Relaxed structures from a DFT study of interstitial Hf at the 30° Shockley partial in Si (Fd-3m)

They can include metastable forms and reference structures, such as a clean host or a free molecule. Learned potentials proposed many of the starting structures, and made any amorphous part.

The defect in the dipole's cell (HfSi576), relaxed in r2SCAN:
577
Lattice="20.5541 -18.8822 0.9265 19.5229 18.8822 -0.7957 0 0 15.3992" pbc="T T T"
Si 11.99 9.025 -0.322
Si 27.568 9.82 -0.263
Si 16.499 5.89 -0.154
Si 25.385 6.666 -0.172
Si 25.363 9.016 -0.183
Si 14.228 9.814 -0.215
Si 14.25 12.185 -0.209
Si 16.551 3.533 -0.085
Si 23.228 3.529 -0.065
Si 23.174 5.881 -0.122
Si 18.725 6.669 -0.123
Si 18.705 9.026 -0.142
Si 20.93 9.807 -0.135
Si 20.938 12.164 -0.108
Si 23.158 12.947 -0.132
Si 16.495 12.963 -0.127
Si 16.57 15.325 -0.051
Si 23.194 15.304 -0.066
Si 21.019 2.742 -0.043
Si 18.811 16.111 -0.017
Si 12.38 -0.411 0.142
Si 18.915 -0.396 0.084
Si 14.552 0.39 0.07
Si 21.12 0.388 0.067
Si 12.42 -2.778 0.267
Si 25.734 -2.744 0.271
Si 28.076 -6.679 0.405
Si 10.286 -6.035 0.438
Si 10.282 -3.727 0.438
Si 30.317 -5.894 0.504
Si 30.238 -3.535 0.477
Si 8.048 -6.73 0.556
Si 5.878 -2.775 0.671
Si 32.579 -2.691 0.759
Si 5.955 -0.394 0.849
Si 3.791 0.409 0.94
Si 39.563 -0.404 1.067
Si 37.378 0.414 1.116
Si 4.067 2.763 1.163
Si 6.334 3.527 1.244
Si 32.802 -0.313 1.254
Si 6.376 5.891 1.32
Si 33.108 3.662 1.472
Si 33.128 5.987 1.502
Si 8.626 6.642 1.519
Si 28.703 6.708 1.609
Si 28.689 9.049 1.633
Si 10.874 9.825 1.58
Si 9.188 -0.625 1.717
Si 10.951 2.693 1.681
Si 30.907 2.888 1.66
Si 13.137 5.878 1.679
Si 26.506 5.891 1.743
Si 15.355 9.033 1.724
Si 13.175 3.515 1.762
Si 26.551 3.537 1.796
Si 19.843 5.882 1.811
Si 15.366 6.67 1.754
Si 22.061 6.664 1.803
Si 22.038 9.016 1.787
Si 17.587 9.813 1.777
Si 24.255 9.796 1.752
Si 24.254 12.145 1.775
Si 17.603 12.174 1.801
Si 19.835 12.954 1.825
Si 17.681 2.744 1.863
Si 24.349 2.743 1.862
Si 19.898 3.527 1.871
Si 19.893 15.311 1.898
Si 22.118 16.106 1.884
Si 15.597 -0.399 2.044
Si 22.254 -0.399 1.995
Si 28.821 -0.375 1.969
Si 11.248 0.367 2.039
Si 17.803 0.392 2.007
Si 24.453 0.389 1.968
Si 17.98 -16.099 2.101
Si 20.203 -15.31 2.083
Si 20.168 -3.533 2.118
Si 15.722 -2.752 2.13
Si 22.382 -2.751 2.125
Si 20.246 -12.953 2.154
Si 22.474 -12.174 2.17
Si 15.825 -12.141 2.211
Si 15.822 -9.796 2.235
Si 22.487 -9.815 2.199
Si 18.038 -9.017 2.196
Si 24.719 -9.04 2.246
Si 18.012 -6.667 2.183
Si 24.705 -6.678 2.224
Si 13.568 -5.904 2.245
Si 20.229 -5.887 2.173
Si 13.524 -3.551 2.194
Si 26.893 -3.53 2.224
Si 26.937 -5.894 2.302
Si 9.169 -2.884 2.329
Si 29.113 -2.699 2.325
Si 30.879 0.632 2.278
Si 29.197 -9.86 2.403
Si 11.386 -9.064 2.352
Si 11.372 -6.726 2.373
Si 31.447 -6.679 2.465
Si 6.942 -5.959 2.501
Si 6.961 -3.62 2.546
Si 33.687 -5.897 2.627
Si 33.732 -3.522 2.687
Si 7.259 0.364 2.698
Si 36.009 -2.756 2.793
Si 2.724 -0.407 2.859
Si 0.537 0.404 2.909
Si 36.284 -0.403 3.022
Si 34.119 0.405 3.123
Si 7.48 2.704 3.151
Si 34.203 2.786 3.321
Si 32.021 6.739 3.443
Si 9.749 3.43 3.537
Si 9.753 5.821 3.477
Si 11.992 9.022 3.531
Si 29.792 3.722 3.554
Si 29.786 6.031 3.553
Si 11.989 6.643 3.578
Si 14.227 9.82 3.634
Si 27.582 9.806 3.586
Si 14.247 12.194 3.648
Si 14.319 2.735 3.729
Si 27.655 2.769 3.726
Si 16.496 5.882 3.694
Si 23.183 5.883 3.727
Si 18.721 6.667 3.727
Si 25.395 6.671 3.677
Si 18.705 9.025 3.705
Si 25.369 9.021 3.667
Si 20.931 9.807 3.714
Si 20.944 12.164 3.738
Si 23.167 12.948 3.715
Si 16.491 12.959 3.728
Si 21.026 2.744 3.807
Si 16.545 3.525 3.767
Si 23.235 3.53 3.783
Si 16.538 15.319 3.801
Si 23.219 15.306 3.779
Si 18.784 16.11 3.829
Si 18.949 -0.393 3.929
Si 25.521 -0.399 3.93
Si 21.15 0.392 3.915
Si 27.694 0.401 3.866
Si 21.285 -16.111 3.999
Si 16.89 -15.301 4.047
Si 23.525 -15.32 4.023
Si 19.047 -2.746 4.031
Si 12.227 -0.429 4.049
Si 14.441 0.386 3.952
Si 23.578 -12.961 4.097
Si 16.92 -12.946 4.115
Si 19.14 -12.165 4.087
Si 19.145 -9.809 4.117
Si 21.368 -9.03 4.12
Si 21.346 -6.674 4.106
Si 16.899 -5.887 4.109
Si 23.571 -5.897 4.133
Si 16.842 -3.536 4.056
Si 23.514 -3.541 4.068
Si 12.413 -2.774 4.125
Si 25.732 -2.748 4.109
Si 25.82 -12.188 4.162
Si 25.842 -9.821 4.184
Si 14.711 -9.021 4.17
Si 14.69 -6.674 4.16
Si 12.504 -9.817 4.256
Si 28.082 -9.044 4.299
Si 28.087 -6.664 4.253
Si 10.242 -5.914 4.295
Si 30.325 -5.845 4.346
Si 10.223 -3.554 4.301
Si 30.334 -3.455 4.293
Si 8.045 -6.729 4.408
Si 5.921 -2.795 4.514
Si 32.618 -2.719 4.617
Si 6.137 -0.433 4.636
Si 3.932 0.391 4.743
Si 30.929 0.618 4.734
Si 39.495 -0.404 4.947
Si 32.984 -0.395 5.017
Si 37.303 0.404 5.008
Si 4.089 2.755 5.003
Si 6.35 3.518 5.077
Si 6.386 5.886 5.161
Si 33.135 3.621 5.269
Si 33.14 5.959 5.333
Si 30.934 2.871 5.384
Si 8.632 6.643 5.363
Si 10.872 9.838 5.425
Si 10.923 2.678 5.546
Si 13.127 5.865 5.533
Si 28.696 6.724 5.515
Si 28.686 9.06 5.511
Si 13.16 3.498 5.617
Si 26.501 5.898 5.602
Si 15.361 6.658 5.6
Si 15.355 9.021 5.567
Si 22.037 9.016 5.636
Si 17.587 9.806 5.626
Si 24.254 9.794 5.603
Si 24.248 12.143 5.63
Si 17.608 12.167 5.649
Si 28.987 -0.357 5.717
Si 17.686 2.747 5.711
Si 24.346 2.746 5.718
Si 19.903 3.53 5.721
Si 26.545 3.545 5.651
Si 19.846 5.884 5.659
Si 22.064 6.664 5.651
Si 19.839 12.952 5.67
Si 19.892 15.31 5.734
Si 22.122 16.106 5.719
Si 17.827 0.396 5.834
Si 20.187 -15.315 5.936
Si 15.631 -0.398 5.853
Si 22.248 -0.4 5.866
Si 24.446 0.393 5.851
Si 17.959 -16.11 5.954
Si 20.237 -12.957 6.005
Si 22.467 -12.172 6.021
Si 22.485 -9.813 6.049
Si 18.037 -9.021 6.046
Si 18.01 -6.669 6.036
Si 20.226 -5.888 6.024
Si 13.53 -3.553 6.044
Si 20.166 -3.534 5.967
Si 15.726 -2.751 5.973
Si 22.379 -2.753 5.972
Si 11.09 0.347 5.989
Si 15.827 -12.148 6.054
Si 15.821 -9.8 6.084
Si 24.718 -9.035 6.096
Si 24.709 -6.672 6.072
Si 13.573 -5.904 6.089
Si 26.943 -5.882 6.147
Si 26.905 -3.515 6.062
Si 29.14 -2.693 6.136
Si 11.383 -9.058 6.184
Si 11.375 -6.723 6.178
Si 29.199 -9.857 6.25
Si 31.439 -6.661 6.313
Si 9.143 -2.874 6.308
Si 6.936 -5.963 6.357
Si 6.944 -3.626 6.427
Si 33.686 -5.901 6.497
Si 33.732 -3.531 6.551
Si 35.994 -2.762 6.665
Si 2.783 -0.406 6.651
Si 0.592 0.4 6.712
Si 7.092 0.392 6.652
Si 36.168 -0.398 6.919
Si 9.142 -0.622 6.963
Si 33.967 0.424 7.026
Si 7.45 2.721 7.022
Si 34.166 2.787 7.174
Si 9.745 5.826 7.331
Si 32.031 6.721 7.28
Si 9.733 3.438 7.393
Si 29.854 3.549 7.389
Si 29.832 5.908 7.394
Si 11.983 6.645 7.427
Si 11.988 9.024 7.377
Si 27.568 9.821 7.443
Si 16.5 5.891 7.544
Si 25.386 6.668 7.533
Si 25.363 9.017 7.52
Si 14.232 9.794 7.479
Si 14.26 12.155 7.487
Si 14.332 2.736 7.576
Si 27.666 2.763 7.57
Si 16.551 3.534 7.615
Si 23.233 3.531 7.638
Si 23.175 5.883 7.58
Si 18.725 6.67 7.577
Si 18.704 9.028 7.558
Si 20.929 9.808 7.565
Si 20.936 12.165 7.592
Si 16.497 12.95 7.576
Si 23.157 12.947 7.568
Si 16.563 15.31 7.645
Si 23.191 15.304 7.632
Si 25.642 -0.395 7.748
Si 27.858 0.416 7.664
Si 21.024 2.742 7.66
Si 18.805 16.107 7.675
Si 21.294 -16.114 7.837
Si 12.378 -0.41 7.843
Si 18.922 -0.394 7.79
Si 14.55 0.39 7.772
Si 21.131 0.389 7.776
Si 16.867 -15.312 7.899
Si 23.533 -15.324 7.861
Si 23.582 -12.965 7.939
Si 19.132 -12.17 7.938
Si 16.836 -3.534 7.907
Si 23.517 -3.536 7.909
Si 19.042 -2.747 7.881
Si 25.739 -2.747 7.945
Si 16.91 -12.954 7.965
Si 25.824 -12.196 8.005
Si 19.144 -9.813 7.966
Si 25.842 -9.827 8.03
Si 14.706 -9.028 8.019
Si 21.367 -9.031 7.97
Si 14.68 -6.679 8.012
Si 21.35 -6.674 7.953
Si 16.891 -5.888 7.96
Si 23.575 -5.894 7.98
Si 12.42 -2.777 7.969
Si 12.492 -9.814 8.1
Si 28.08 -9.046 8.147
Si 28.08 -6.665 8.1
Si 10.285 -6.032 8.141
Si 10.282 -3.724 8.14
Si 30.305 -3.453 8.135
Si 30.315 -5.843 8.201
Si 8.047 -6.729 8.259
Si 5.876 -2.776 8.37
Si 32.579 -2.719 8.458
Si 5.951 -0.394 8.548
Si 3.787 0.407 8.639
Si 39.566 -0.408 8.758
Si 37.382 0.404 8.801
Si 4.065 2.762 8.862
Si 6.333 3.527 8.943
Si 32.846 -0.392 8.953
Si 6.375 5.89 9.018
Si 33.122 3.612 9.142
Si 33.137 5.951 9.185
Si 8.624 6.642 9.217
Si 28.708 6.709 9.322
Si 28.691 9.05 9.339
Si 10.868 9.835 9.274
Si 9.185 -0.624 9.418
Si 10.95 2.693 9.381
Si 30.917 2.867 9.354
Si 13.136 5.878 9.378
Si 26.511 5.891 9.447
Si 15.355 9.029 9.427
Si 13.174 3.516 9.462
Si 26.563 3.538 9.505
Si 19.843 5.883 9.511
Si 15.367 6.668 9.454
Si 22.061 6.665 9.504
Si 22.037 9.017 9.487
Si 17.587 9.813 9.48
Si 24.253 9.797 9.453
Si 24.252 12.146 9.476
Si 17.602 12.173 9.509
Si 19.833 12.955 9.526
Si 17.681 2.746 9.563
Si 24.361 2.746 9.562
Si 19.899 3.528 9.571
Si 19.885 15.312 9.597
Si 22.112 16.106 9.582
Si 15.597 -0.398 9.744
Si 22.294 -0.396 9.694
Si 28.857 -0.388 9.667
Si 11.245 0.368 9.739
Si 17.802 0.394 9.707
Si 24.509 0.395 9.668
Si 17.974 -16.11 9.791
Si 20.198 -15.316 9.776
Si 20.17 -3.532 9.812
Si 15.723 -2.752 9.831
Si 22.386 -2.751 9.815
Si 20.241 -12.959 9.851
Si 15.824 -12.151 9.906
Si 22.47 -12.179 9.867
Si 15.821 -9.803 9.932
Si 22.483 -9.819 9.896
Si 18.037 -9.022 9.894
Si 24.714 -9.044 9.943
Si 18.014 -6.669 9.881
Si 24.701 -6.682 9.92
Si 13.568 -5.903 9.945
Si 20.231 -5.886 9.871
Si 13.525 -3.55 9.895
Si 26.878 -3.537 9.9
Si 30.934 0.599 9.928
Si 26.93 -5.9 9.999
Si 9.167 -2.883 10.03
Si 29.091 -2.725 9.987
Si 29.194 -9.859 10.1
Si 11.387 -9.062 10.054
Si 11.373 -6.725 10.074
Si 31.431 -6.665 10.166
Si 6.941 -5.958 10.202
Si 6.959 -3.619 10.247
Si 33.698 -5.95 10.327
Si 33.782 -3.599 10.292
Si 7.255 0.364 10.397
Si 36.028 -2.768 10.508
Si 2.718 -0.407 10.559
Si 0.528 0.4 10.61
Si 36.325 -0.413 10.721
Si 34.17 0.397 10.78
Si 7.477 2.704 10.851
Si 34.217 2.778 11.015
Si 32.034 6.72 11.131
Si 9.748 3.431 11.237
Si 9.751 5.822 11.176
Si 11.989 9.025 11.226
Si 29.819 3.694 11.264
Si 29.802 6.007 11.254
Si 11.987 6.646 11.275
Si 14.227 9.811 11.339
Si 27.582 9.807 11.289
Si 14.319 2.736 11.428
Si 27.675 2.76 11.433
Si 16.494 5.885 11.397
Si 23.184 5.882 11.426
Si 18.72 6.667 11.427
Si 25.396 6.669 11.378
Si 18.704 9.025 11.407
Si 25.369 9.02 11.367
Si 20.929 9.808 11.415
Si 14.249 12.182 11.358
Si 20.943 12.165 11.44
Si 23.166 12.95 11.416
Si 16.489 12.961 11.437
Si 21.03 2.744 11.505
Si 16.544 3.527 11.467
Si 23.239 3.529 11.482
Si 16.543 15.323 11.522
Si 23.214 15.308 11.478
Si 18.787 16.111 11.537
Si 18.957 -0.393 11.622
Si 25.58 -0.386 11.645
Si 21.162 0.391 11.605
Si 27.784 0.394 11.598
Si 21.277 -16.115 11.696
Si 16.896 -15.301 11.74
Si 23.518 -15.326 11.721
Si 19.053 -2.746 11.729
Si 12.226 -0.428 11.749
Si 14.439 0.387 11.651
Si 23.571 -12.969 11.795
Si 16.922 -12.947 11.812
Si 19.141 -12.165 11.785
Si 19.145 -9.809 11.815
Si 21.369 -9.03 11.819
Si 21.348 -6.674 11.805
Si 16.901 -5.888 11.807
Si 23.573 -5.897 11.831
Si 16.846 -3.536 11.754
Si 23.507 -3.54 11.759
Si 12.413 -2.774 11.825
Si 25.72 -2.738 11.778
Si 25.811 -12.2 11.861
Si 12.509 -9.831 11.948
Si 25.83 -9.837 11.882
Si 14.713 -9.024 11.867
Si 14.691 -6.676 11.858
Si 28.065 -6.697 11.947
Si 30.276 -3.517 11.928
Si 28.064 -9.066 11.997
Si 10.242 -5.914 11.995
Si 10.223 -3.553 12.001
Si 8.045 -6.728 12.109
Si 30.286 -5.879 12.061
Si 32.654 -2.89 12.165
Si 5.917 -2.794 12.213
Si 6.133 -0.432 12.336
Si 3.927 0.39 12.444
Si 31.004 0.561 12.359
Si 39.495 -0.403 12.657
Si 37.307 0.415 12.72
Si 4.084 2.754 12.702
Si 33.19 -0.252 12.787
Si 6.347 3.517 12.777
Si 6.383 5.884 12.86
Si 33.151 3.613 12.975
Si 33.146 5.953 13.029
Si 30.963 2.809 13.086
Si 8.629 6.641 13.063
Si 10.871 9.832 13.125
Si 10.923 2.679 13.245
Si 13.126 5.868 13.231
Si 28.703 6.712 13.21
Si 28.69 9.051 13.207
Si 13.159 3.501 13.316
Si 26.548 3.537 13.349
Si 26.505 5.891 13.3
Si 15.36 6.661 13.305
Si 22.063 6.663 13.349
Si 15.353 9.025 13.275
Si 22.037 9.016 13.335
Si 17.586 9.807 13.328
Si 24.253 9.795 13.301
Si 24.249 12.143 13.329
Si 17.686 2.747 13.409
Si 24.347 2.745 13.418
Si 19.902 3.529 13.417
Si 19.845 5.883 13.358
Si 17.608 12.168 13.353
Si 19.839 12.954 13.372
Si 19.896 15.312 13.44
Si 22.124 16.107 13.422
Si 15.632 -0.399 13.548
Si 29.05 -0.351 13.521
Si 17.828 0.394 13.527
Si 24.447 0.392 13.543
Si 20.189 -15.31 13.636
Si 22.25 -0.4 13.559
Si 17.96 -16.097 13.655
Si 20.239 -12.952 13.705
Si 22.468 -12.172 13.721
Si 22.483 -9.813 13.748
Si 18.04 -9.018 13.746
Si 18.012 -6.667 13.735
Si 20.229 -5.887 13.723
Si 13.531 -3.555 13.742
Si 20.171 -3.533 13.667
Si 26.826 -3.532 13.749
Si 15.728 -2.753 13.671
Si 22.387 -2.752 13.673
Si 11.091 0.348 13.689
Si 15.831 -12.146 13.753
Si 15.824 -9.799 13.782
Si 24.716 -9.04 13.795
Si 24.704 -6.676 13.774
Si 13.574 -5.907 13.787
Si 26.941 -5.901 13.848
Si 29.06 -2.837 13.834
Si 29.195 -9.861 13.948
Si 11.387 -9.066 13.877
Si 11.377 -6.73 13.874
Hf 31.398 -1.697 13.897
Si 31.439 -6.674 14.006
Si 9.142 -2.874 14.007
Si 6.935 -5.961 14.056
Si 6.942 -3.624 14.125
Si 33.676 -5.893 14.191
Si 33.773 -3.529 14.211
Si 35.998 -2.73 14.383
Si 2.781 -0.405 14.355
Si 0.591 0.402 14.42
Si 7.093 0.392 14.351
Si 36.16 -0.366 14.638
Si 9.143 -0.622 14.662
Si 7.449 2.722 14.721
Si 34.007 0.596 14.793
Si 34.208 2.916 14.926
Si 9.745 5.827 15.03
Si 32.029 6.716 14.976
Si 9.733 3.439 15.093
Si 29.854 3.519 15.077
Si 29.834 5.887 15.087
Si 11.984 6.646 15.127
Si 14.332 2.736 15.274
Si 27.659 2.746 15.268
Si 27.792 0.396 15.386
Si 21.292 -16.112 15.54
Si 25.589 -0.398 15.464
Si 16.908 -15.259 15.609
Si 23.532 -15.324 15.562
Si 23.58 -12.966 15.64
Si 19.15 -12.147 15.64
Si 16.837 -3.535 15.606
Si 23.515 -3.537 15.621
Si 19.044 -2.749 15.581
Si 16.933 -12.916 15.668
Si 25.821 -12.199 15.705
Si 19.153 -9.797 15.667
Si 25.838 -9.832 15.73
Si 14.705 -9.031 15.717
Si 21.374 -9.022 15.671
Si 14.679 -6.681 15.71
Si 21.352 -6.668 15.655
Si 16.89 -5.889 15.659
Si 23.576 -5.893 15.684
Si 12.491 -9.819 15.797
Si 28.075 -9.058 15.849
